Calculations on RbLi2CuSe2 (No. 107) with HSE06 yield an absorption edge at α = 10 μm⁻¹ of 4.173 eV, a reflectivity R(λ = 589 nm) of 12.54 %, a real part of the complex refractive index at 589 nm of 2.096, a k (589 nm) of 0.000, a real part of the complex refractive index at 193 nm of 1.915 and a k (193 nm) of 1.987.

Calculations on MgZr6Al (No. 123) with PBEsol yield a single-crystal elastic constant C33 of 140.8 GPa, a single-crystal elastic constant C44 of 68.30 GPa, a ν_H of 0.270, a longitudinal acoustic velocity (polycrystalline average) of 5.264 km/s, a transverse acoustic velocity v_T in polycrystalline form of 2.957 km/s and a Θ_D (elastic) of 355.4 K.

Calculations on InGa6P7 (No. 160) with revPBE0+SOC yield a calculated smallest direct gap of 2.736 eV.

Calculations on Mo2CrS2Se4 (P3m1) (-3% biaxial strain in the (0001) plane, other dimensions held) with r²SCAN+rVV10 (remark: not the ground state; doubtful) yield a strain energy per atom of 26.93 meV atom⁻¹ and a mean in-plane stress (negative in compression) of -7.822 GPa.

Calculations on In4As3Sb (Amm2) with PET-MAD-S 1.6 (machine-learned potential) (remark: metallic, and in good metals electrons carry most of the heat; the lattice part leaves out scattering by electrons, so may be too high) yield a lattice thermal conductivity (κ_xx + κ_yy + κ_zz)/3 at room temperature of 11.72 W/m-K and a direction-averaged lattice contribution to the thermal conductivity at room temperature with every element isotopically pure of 11.76 W/m-K.

Calculations on Ni2CuSn (No. 119) with r²SCAN+rVV10 yield a DOS near E_F (about ±0.2 eV) of 0.565 states/eV per atom, a mean magnitude of the group velocity on the Fermi surface of 5.606 10⁵ m/s, an orientationally averaged unscreened plasma frequency of 6.304 eV, an ab-plane unscreened plasma frequency of 6.224 eV, a Drude plasma energy ħω_p along the c axis of 6.461 eV and a ρ_0λ averaged over transport directions of 7.386 10⁻¹⁶ Ω m².

With HSE06, we obtain for ZrPt2Zn (No. 123) a Θ_D (elastic) of 285.4 K.

With PET-MAD-S 1.6 (machine-learned potential), we obtain for ordered Cd0.5Hg0.5S0.75Se0.25 (No. 38) a modulus of rigidity (Hill average) of 13.40 GPa, a VRH Young's modulus of 37.11 GPa, a ν_H of 0.385, a longitudinal acoustic velocity (polycrystalline average) of 3.386 km/s, a transverse acoustic velocity v_T in polycrystalline form of 1.465 km/s and a Θ_D (elastic) of 165.0 K.